Relaxed structures from a DFT study of hfac adsorbed on Al/Cu-terminated η2-CuAl(001) (axes b < c < a)

They can include metastable forms and reference structures, such as a clean host or a free molecule. Learned potentials proposed many of the starting structures, and made any amorphous part.

A slab (Al72C5Cu66F6HO2), relaxed in rev-vdW-DF2 with the first 96 atoms held:
152
Lattice="12.7364 0 0 -3.9308 11.6078 0 0 0 30" pbc="T T F"
Al 2.988 1.012 6
Al 9.356 1.012 6
Cu 0.957 2.48 6.026
Cu 7.325 2.48 6.026
Al 1.677 4.881 6
Al 8.045 4.881 6
Cu -0.354 6.35 6.026
Cu 6.015 6.35 6.026
Al 0.367 8.75 6
Al 6.735 8.75 6
Cu -1.664 10.219 6.026
Cu 4.704 10.219 6.026
Al 0.236 0.08 6.053
Al 6.604 0.08 6.053
Al -1.074 3.949 6.053
Al 5.294 3.949 6.053
Al -2.385 7.819 6.053
Al 3.984 7.819 6.053
Cu 3.058 3.192 7.314
Cu 9.426 3.192 7.314
Cu 1.748 7.061 7.314
Cu 8.116 7.061 7.314
Cu 0.438 10.931 7.314
Cu 6.806 10.931 7.314
Cu 5.284 1.789 7.399
Cu 11.652 1.789 7.399
Cu 3.973 5.659 7.399
Cu 10.341 5.659 7.399
Cu 2.663 9.528 7.399
Cu 9.031 9.528 7.399
Al 0.909 2.464 8.638
Al 7.277 2.464 8.638
Al -0.401 6.334 8.638
Al 5.967 6.334 8.638
Al -1.711 10.203 8.638
Al 4.657 10.203 8.638
Al 3.487 1.181 8.86
Al 9.855 1.181 8.86
Al 2.177 5.05 8.86
Al 8.545 5.05 8.86
Al 0.866 8.919 8.86
Al 7.235 8.919 8.86
Al 4.754 3.767 9.083
Al 11.123 3.767 9.083
Al 3.444 7.636 9.083
Al 9.812 7.636 9.083
Al 2.134 11.505 9.083
Al 8.502 11.505 9.083
Cu 1.69 0.572 10.321
Cu 8.059 0.572 10.321
Cu 0.38 4.442 10.321
Cu 6.748 4.442 10.321
Cu -0.93 8.311 10.321
Cu 5.438 8.311 10.321
Cu 2.605 3.039 10.406
Cu 8.974 3.039 10.406
Cu 1.295 6.908 10.406
Cu 7.663 6.908 10.406
Cu -0.015 10.777 10.406
Cu 6.353 10.777 10.406
Al 3.986 1.35 11.72
Al 10.354 1.35 11.72
Al 0.37 2.282 11.668
Al 6.738 2.282 11.668
Cu 4.707 3.75 11.694
Cu 11.075 3.75 11.694
Al 2.676 5.219 11.72
Al 9.044 5.219 11.72
Al -0.941 6.151 11.668
Al 5.427 6.151 11.668
Cu 3.397 7.62 11.694
Cu 9.765 7.62 11.694
Al 1.366 9.088 11.72
Al 7.734 9.088 11.72
Al -2.251 10.02 11.668
Al 4.117 10.02 11.668
Cu 2.086 11.489 11.694
Cu 8.455 11.489 11.694
Cu 1.75 0.593 12.982
Cu 8.119 0.593 12.982
Cu 0.44 4.462 12.982
Cu 6.808 4.462 12.982
Cu -0.87 8.331 12.982
Cu 5.498 8.331 12.982
Cu 2.666 3.059 13.067
Cu 9.034 3.059 13.067
Cu 1.355 6.928 13.067
Cu 7.723 6.928 13.067
Cu 0.045 10.798 13.067
Cu 6.413 10.798 13.067
Al 4.659 3.734 14.305
Al 11.028 3.734 14.305
Al 3.349 7.604 14.305
Al 9.717 7.604 14.305
Al 2.039 11.473 14.305
Al 8.407 11.473 14.305
Al 0.856 2.443 14.547
Al -0.462 6.315 14.544
Al -1.773 10.179 14.543
Al 7.267 2.476 14.604
Al 5.905 6.311 14.556
Al 4.636 10.177 14.59
Al 3.436 1.153 14.722
Al 9.84 1.17 14.7
Al 2.12 5.033 14.772
Al 8.48 5.062 14.771
Al 0.817 8.902 14.768
Al 7.192 8.877 14.754
Cu 7.632 0.421 16.044
Cu 5.422 1.817 15.984
Cu 11.816 1.85 16.066
Cu 4.131 5.7 16.089
Cu 10.495 5.703 16.08
Cu 2.805 9.629 16.08
Cu 9.184 9.573 16.078
Cu 1.202 0.399 16.173
Cu 6.287 4.248 16.178
Cu -0.086 4.292 16.175
Cu -1.386 8.161 16.172
Cu 4.954 8.174 16.186
Al 10.297 3.477 17.148
Al 9.031 7.355 17.147
Al 7.667 11.225 17.129
Cu 3.332 1.135 17.19
Cu 9.681 1.128 17.162
Al 4.069 3.49 17.226
Al 2.711 7.414 17.175
Cu 7.053 8.855 17.246
Al 1.349 2.612 17.308
Cu 8.36 4.942 17.285
Cu 2.043 4.997 17.29
Al 0.056 6.505 17.301
Al 6.366 6.457 17.331
Cu 0.743 8.925 17.284
Al -1.206 10.382 17.277
Al 1.57 11.37 17.523
Al 7.526 2.46 17.593
Al 4.933 10.328 17.562
O 5.963 0.44 19.071
O 4.478 10.451 19.27
C 6.811 1.513 19.362
F 4.918 3.022 19.567
C 4.776 11.531 20.016
C 8.06 1.114 20.073
C 6.049 2.512 20.224
F 7.097 10.962 20.197
F 6.803 3.595 20.54
H 8.494 1.862 20.738
C 5.97 11.289 20.922
F 5.57 2 21.374
F 10.235 0.748 21.681
F 5.751 10.243 21.753

A slab (Al72C5Cu66F6HO2), relaxed in rev-vdW-DF2 with the first 96 atoms held:
152
Lattice="12.7364 0 0 -3.9308 11.6078 0 0 0 30" pbc="T T F"
Al 2.988 1.012 6
Al 9.356 1.012 6
Cu 0.957 2.48 6.026
Cu 7.325 2.48 6.026
Al 1.677 4.881 6
Al 8.045 4.881 6
Cu -0.354 6.35 6.026
Cu 6.015 6.35 6.026
Al 0.367 8.75 6
Al 6.735 8.75 6
Cu -1.664 10.219 6.026
Cu 4.704 10.219 6.026
Al 0.236 0.08 6.053
Al 6.604 0.08 6.053
Al -1.074 3.949 6.053
Al 5.294 3.949 6.053
Al -2.385 7.819 6.053
Al 3.984 7.819 6.053
Cu 3.058 3.192 7.314
Cu 9.426 3.192 7.314
Cu 1.748 7.061 7.314
Cu 8.116 7.061 7.314
Cu 0.438 10.931 7.314
Cu 6.806 10.931 7.314
Cu 5.284 1.789 7.399
Cu 11.652 1.789 7.399
Cu 3.973 5.659 7.399
Cu 10.341 5.659 7.399
Cu 2.663 9.528 7.399
Cu 9.031 9.528 7.399
Al 0.909 2.464 8.638
Al 7.277 2.464 8.638
Al -0.401 6.334 8.638
Al 5.967 6.334 8.638
Al -1.711 10.203 8.638
Al 4.657 10.203 8.638
Al 3.487 1.181 8.86
Al 9.855 1.181 8.86
Al 2.177 5.05 8.86
Al 8.545 5.05 8.86
Al 0.866 8.919 8.86
Al 7.235 8.919 8.86
Al 4.754 3.767 9.083
Al 11.123 3.767 9.083
Al 3.444 7.636 9.083
Al 9.812 7.636 9.083
Al 2.134 11.505 9.083
Al 8.502 11.505 9.083
Cu 1.69 0.572 10.321
Cu 8.059 0.572 10.321
Cu 0.38 4.442 10.321
Cu 6.748 4.442 10.321
Cu -0.93 8.311 10.321
Cu 5.438 8.311 10.321
Cu 2.605 3.039 10.406
Cu 8.974 3.039 10.406
Cu 1.295 6.908 10.406
Cu 7.663 6.908 10.406
Cu -0.015 10.777 10.406
Cu 6.353 10.777 10.406
Al 3.986 1.35 11.72
Al 10.354 1.35 11.72
Al 0.37 2.282 11.668
Al 6.738 2.282 11.668
Cu 4.707 3.75 11.694
Cu 11.075 3.75 11.694
Al 2.676 5.219 11.72
Al 9.044 5.219 11.72
Al -0.941 6.151 11.668
Al 5.427 6.151 11.668
Cu 3.397 7.62 11.694
Cu 9.765 7.62 11.694
Al 1.366 9.088 11.72
Al 7.734 9.088 11.72
Al -2.251 10.02 11.668
Al 4.117 10.02 11.668
Cu 2.086 11.489 11.694
Cu 8.455 11.489 11.694
Cu 1.75 0.593 12.982
Cu 8.119 0.593 12.982
Cu 0.44 4.462 12.982
Cu 6.808 4.462 12.982
Cu -0.87 8.331 12.982
Cu 5.498 8.331 12.982
Cu 2.666 3.059 13.067
Cu 9.034 3.059 13.067
Cu 1.355 6.928 13.067
Cu 7.723 6.928 13.067
Cu 0.045 10.798 13.067
Cu 6.413 10.798 13.067
Al 4.659 3.734 14.305
Al 11.028 3.734 14.305
Al 3.349 7.604 14.305
Al 9.717 7.604 14.305
Al 2.039 11.473 14.305
Al 8.407 11.473 14.305
Al 7.216 2.44 14.543
Al 5.914 6.313 14.547
Al 4.596 10.185 14.544
Al 0.888 2.439 14.59
Al -0.411 6.345 14.604
Al -1.774 10.181 14.556
Al 2.162 5.04 14.7
Al 8.495 5.022 14.722
Al 3.444 1.138 14.754
Al 9.805 1.164 14.768
Al 0.802 8.931 14.771
Al 7.179 8.902 14.772
Cu -0.046 4.291 16.044
Cu 10.48 5.687 15.984
Cu 5.437 1.835 16.078
Cu 11.794 1.891 16.08
Cu 4.138 5.72 16.066
Cu 2.817 9.573 16.08
Cu 9.189 9.569 16.09
Cu 1.207 0.436 16.186
Cu 7.603 0.422 16.172
Cu 6.26 4.269 16.172
Cu -1.391 8.117 16.178
Cu 4.972 8.161 16.175
Al 3.92 3.487 17.129
Al 2.619 7.347 17.148
Al 1.353 11.224 17.147
Cu 3.305 1.117 17.246
Cu 2.002 4.998 17.162
Cu 8.39 5.005 17.189
Al 9.129 7.359 17.229
Al 7.769 11.284 17.175
Cu 9.732 1.186 17.284
Al 7.782 2.644 17.276
Al 6.408 6.481 17.307
Cu 0.682 8.812 17.285
Cu 7.102 8.866 17.29
Al -1.313 10.326 17.33
Al 5.115 10.374 17.301
Al 10.559 3.632 17.523
Al 1.186 2.59 17.562
Al -0.151 6.329 17.592
O 11.019 4.313 19.071
O 0.728 2.714 19.269
C -0.868 5.385 19.361
F 9.978 6.899 19.562
C 1.024 3.792 20.019
C 0.379 4.983 20.076
F 3.345 3.221 20.204
C -1.63 6.385 20.222
F -0.874 7.466 20.539
H 0.812 5.73 20.743
C 2.216 3.547 20.927
F 10.623 5.875 21.37
F 2.549 4.612 21.689
F 1.993 2.5 21.756

A slab (Al72C5Cu66F6HO2), relaxed in rev-vdW-DF2 with the first 96 atoms held:
152
Lattice="12.7364 0 0 -3.9308 11.6078 0 0 0 30" pbc="T T F"
Al 2.988 1.012 6
Al 9.356 1.012 6
Cu 0.957 2.48 6.026
Cu 7.325 2.48 6.026
Al 1.677 4.881 6
Al 8.045 4.881 6
Cu -0.354 6.35 6.026
Cu 6.015 6.35 6.026
Al 0.367 8.75 6
Al 6.735 8.75 6
Cu -1.664 10.219 6.026
Cu 4.704 10.219 6.026
Al 0.236 0.08 6.053
Al 6.604 0.08 6.053
Al -1.074 3.949 6.053
Al 5.294 3.949 6.053
Al -2.385 7.819 6.053
Al 3.984 7.819 6.053
Cu 3.058 3.192 7.314
Cu 9.426 3.192 7.314
Cu 1.748 7.061 7.314
Cu 8.116 7.061 7.314
Cu 0.438 10.931 7.314
Cu 6.806 10.931 7.314
Cu 5.284 1.789 7.399
Cu 11.652 1.789 7.399
Cu 3.973 5.659 7.399
Cu 10.341 5.659 7.399
Cu 2.663 9.528 7.399
Cu 9.031 9.528 7.399
Al 0.909 2.464 8.638
Al 7.277 2.464 8.638
Al -0.401 6.334 8.638
Al 5.967 6.334 8.638
Al -1.711 10.203 8.638
Al 4.657 10.203 8.638
Al 3.487 1.181 8.86
Al 9.855 1.181 8.86
Al 2.177 5.05 8.86
Al 8.545 5.05 8.86
Al 0.866 8.919 8.86
Al 7.235 8.919 8.86
Al 4.754 3.767 9.083
Al 11.123 3.767 9.083
Al 3.444 7.636 9.083
Al 9.812 7.636 9.083
Al 2.134 11.505 9.083
Al 8.502 11.505 9.083
Cu 1.69 0.572 10.321
Cu 8.059 0.572 10.321
Cu 0.38 4.442 10.321
Cu 6.748 4.442 10.321
Cu -0.93 8.311 10.321
Cu 5.438 8.311 10.321
Cu 2.605 3.039 10.406
Cu 8.974 3.039 10.406
Cu 1.295 6.908 10.406
Cu 7.663 6.908 10.406
Cu -0.015 10.777 10.406
Cu 6.353 10.777 10.406
Al 3.986 1.35 11.72
Al 10.354 1.35 11.72
Al 0.37 2.282 11.668
Al 6.738 2.282 11.668
Cu 4.707 3.75 11.694
Cu 11.075 3.75 11.694
Al 2.676 5.219 11.72
Al 9.044 5.219 11.72
Al -0.941 6.151 11.668
Al 5.427 6.151 11.668
Cu 3.397 7.62 11.694
Cu 9.765 7.62 11.694
Al 1.366 9.088 11.72
Al 7.734 9.088 11.72
Al -2.251 10.02 11.668
Al 4.117 10.02 11.668
Cu 2.086 11.489 11.694
Cu 8.455 11.489 11.694
Cu 1.75 0.593 12.982
Cu 8.119 0.593 12.982
Cu 0.44 4.462 12.982
Cu 6.808 4.462 12.982
Cu -0.87 8.331 12.982
Cu 5.498 8.331 12.982
Cu 2.666 3.059 13.067
Cu 9.034 3.059 13.067
Cu 1.355 6.928 13.067
Cu 7.723 6.928 13.067
Cu 0.045 10.798 13.067
Cu 6.413 10.798 13.067
Al 4.659 3.734 14.305
Al 11.028 3.734 14.305
Al 3.349 7.604 14.305
Al 9.717 7.604 14.305
Al 2.039 11.473 14.305
Al 8.407 11.473 14.305
Al 0.845 2.439 14.55
Al 7.214 2.446 14.534
Al 5.916 6.309 14.544
Al 4.608 10.186 14.541
Al -0.431 6.324 14.602
Al -1.741 10.2 14.586
Al 9.808 1.173 14.742
Al 0.848 8.912 14.695
Al 7.191 8.898 14.736
Al 3.425 1.185 14.764
Al 2.133 5.011 14.757
Al 8.507 5.035 14.758
Cu 5.438 1.846 16.071
Cu 11.793 1.87 16.069
Cu -0.087 4.319 16.146
Cu 4.128 5.709 16.068
Cu 10.503 5.706 16.108
Cu -1.378 8.162 16.099
Cu 9.194 9.549 16.059
Cu 2.839 9.588 16.056
Cu 1.236 0.385 16.175
Cu 7.587 0.422 16.159
Cu 6.295 4.285 16.16
Cu 4.972 8.138 16.161
Al 3.973 3.504 17.144
Al 2.634 7.364 17.132
Cu 0.721 8.882 17.138
Al 1.337 11.241 17.146
Cu 9.717 1.113 17.226
Cu 7.101 8.855 17.222
Al 7.777 11.255 17.154
Cu 3.31 1.113 17.273
Al 1.289 2.603 17.327
Al 7.804 2.648 17.252
Cu 1.992 5.005 17.26
Cu 8.43 5.022 17.259
Al 6.465 6.49 17.281
Al 5.102 10.343 17.291
Al 9.201 7.425 17.448
Al 10.531 3.55 17.529
Al -1.355 10.277 17.537
Al -0.09 6.495 17.579
F 11.031 3.544 19.143
O -0.558 6.819 19.247
O -1.816 9.748 19.206
C -2.795 9.006 19.646
F 8.573 11.002 19.574
C 9.905 7.627 19.819
C -1.703 6.696 19.937
H 9.001 7.276 20.321
F 7.615 9.168 20.321
C 8.794 9.82 20.255
C -1.79 5.728 20.884
F -0.789 4.947 21.228
F 9.13 10.187 21.511
F 9.873 5.51 21.643

A slab (Al72C5Cu66F6HO2), relaxed in rev-vdW-DF2 with the first 96 atoms held:
152
Lattice="12.7364 0 0 -3.9308 11.6078 0 0 0 30" pbc="T T F"
Al 2.988 1.012 6
Al 9.356 1.012 6
Cu 0.957 2.48 6.026
Cu 7.325 2.48 6.026
Al 1.677 4.881 6
Al 8.045 4.881 6
Cu -0.354 6.35 6.026
Cu 6.015 6.35 6.026
Al 0.367 8.75 6
Al 6.735 8.75 6
Cu -1.664 10.219 6.026
Cu 4.704 10.219 6.026
Al 0.236 0.08 6.053
Al 6.604 0.08 6.053
Al -1.074 3.949 6.053
Al 5.294 3.949 6.053
Al -2.385 7.819 6.053
Al 3.984 7.819 6.053
Cu 3.058 3.192 7.314
Cu 9.426 3.192 7.314
Cu 1.748 7.061 7.314
Cu 8.116 7.061 7.314
Cu 0.438 10.931 7.314
Cu 6.806 10.931 7.314
Cu 5.284 1.789 7.399
Cu 11.652 1.789 7.399
Cu 3.973 5.659 7.399
Cu 10.341 5.659 7.399
Cu 2.663 9.528 7.399
Cu 9.031 9.528 7.399
Al 0.909 2.464 8.638
Al 7.277 2.464 8.638
Al -0.401 6.334 8.638
Al 5.967 6.334 8.638
Al -1.711 10.203 8.638
Al 4.657 10.203 8.638
Al 3.487 1.181 8.86
Al 9.855 1.181 8.86
Al 2.177 5.05 8.86
Al 8.545 5.05 8.86
Al 0.866 8.919 8.86
Al 7.235 8.919 8.86
Al 4.754 3.767 9.083
Al 11.123 3.767 9.083
Al 3.444 7.636 9.083
Al 9.812 7.636 9.083
Al 2.134 11.505 9.083
Al 8.502 11.505 9.083
Cu 1.69 0.572 10.321
Cu 8.059 0.572 10.321
Cu 0.38 4.442 10.321
Cu 6.748 4.442 10.321
Cu -0.93 8.311 10.321
Cu 5.438 8.311 10.321
Cu 2.605 3.039 10.406
Cu 8.974 3.039 10.406
Cu 1.295 6.908 10.406
Cu 7.663 6.908 10.406
Cu -0.015 10.777 10.406
Cu 6.353 10.777 10.406
Al 3.986 1.35 11.72
Al 10.354 1.35 11.72
Al 0.37 2.282 11.668
Al 6.738 2.282 11.668
Cu 4.707 3.75 11.694
Cu 11.075 3.75 11.694
Al 2.676 5.219 11.72
Al 9.044 5.219 11.72
Al -0.941 6.151 11.668
Al 5.427 6.151 11.668
Cu 3.397 7.62 11.694
Cu 9.765 7.62 11.694
Al 1.366 9.088 11.72
Al 7.734 9.088 11.72
Al -2.251 10.02 11.668
Al 4.117 10.02 11.668
Cu 2.086 11.489 11.694
Cu 8.455 11.489 11.694
Cu 1.75 0.593 12.982
Cu 8.119 0.593 12.982
Cu 0.44 4.462 12.982
Cu 6.808 4.462 12.982
Cu -0.87 8.331 12.982
Cu 5.498 8.331 12.982
Cu 2.666 3.059 13.067
Cu 9.034 3.059 13.067
Cu 1.355 6.928 13.067
Cu 7.723 6.928 13.067
Cu 0.045 10.798 13.067
Cu 6.413 10.798 13.067
Al 4.659 3.734 14.305
Al 11.028 3.734 14.305
Al 3.349 7.604 14.305
Al 9.717 7.604 14.305
Al 2.039 11.473 14.305
Al 8.407 11.473 14.305
Al -0.467 6.307 14.54
Al 5.898 6.318 14.543
Al -1.784 10.18 14.545
Al 0.863 2.438 14.562
Al 7.267 2.474 14.589
Al 4.648 10.186 14.578
Al 9.84 1.167 14.713
Al 3.433 1.133 14.769
Al 2.118 5.038 14.766
Al 8.485 5.066 14.768
Al 0.79 8.895 14.762
Al 7.189 8.875 14.769
Cu 7.621 0.437 16.037
Cu 5.434 1.82 15.964
Cu 2.8 9.586 15.974
Cu 11.812 1.845 16.076
Cu 4.134 5.7 16.082
Cu 10.494 5.705 16.087
Cu 9.174 9.582 16.09
Cu 1.227 0.398 16.207
Cu -0.09 4.282 16.184
Cu 6.299 4.258 16.15
Cu -1.383 8.163 16.172
Cu 4.955 8.176 16.189
Al 2.697 7.4 17.147
Al 9.028 7.368 17.148
Cu 9.665 1.126 17.196
Al 4.098 3.51 17.237
Al 10.288 3.475 17.152
Al 7.673 11.241 17.152
Cu 3.39 1.148 17.268
Al 1.381 2.609 17.325
Cu 2.044 4.99 17.276
Cu 8.359 4.955 17.285
Al 0.057 6.501 17.294
Al 6.371 6.462 17.311
Cu 0.761 8.928 17.302
Cu 7.031 8.877 17.284
Al -1.161 10.384 17.277
Al 4.916 10.349 17.489
Al 7.504 2.491 17.58
Al 1.988 11.057 17.83
O 5.473 0.793 18.906
O 3.625 10.599 18.902
C 6.48 1.717 19.312
F 4.834 3.52 19.358
C 3.998 11.399 19.969
C 5.806 2.8 20.121
C 7.504 1.052 20.164
F 5.983 10.138 20.323
F 6.673 3.736 20.552
C 4.89 10.686 20.947
H 7.905 1.59 21.024
F 5.106 2.363 21.184
F 4.241 9.65 21.539
F 5.35 11.497 21.92
